DFT results

At the DFT (PBEsol) level, AgLi in P4/mmm shows a direction-averaged Drude plasma frequency of 7.668 eV, a Drude ħω_p (ab-plane component) of 7.665 eV, a Drude ħω_p (c-axis component) of 7.673 eV, an orientationally averaged ρλ figure of merit of 9.390 10⁻¹⁶ Ω m², a basal-plane ρλ of 9.472 10⁻¹⁶ Ω m² and a ρ0λ along c of 9.231 10⁻¹⁶ Ω m². At the PBE+rVV10L level, AlBeCo2 in Fm-3m shows a direction-averaged Drude plasma frequency of 5.556 eV and an orientationally averaged ρλ figure of merit of 9.140 10⁻¹⁶ Ω m².